First-principles data

Compound	Space group	Functional	Distance to the next valence band of its spin [eV]
tetragonal barium americium zirconium oxide Ba$_2$AmZrO$_6$	P4/mmm, #123	r²SCAN	0.64